DFT results

- orthorhombic In5As3SO2 (Pmm2): SevenNet-l3i5 (machine-learned potential) (remark: doubtful: the cell and its end members may not have kept one structure) energy of mixing ΔE_mix (reference states: In5As3S3 and In5As3O3, both in space group Pmm2) 14.90 meV per atom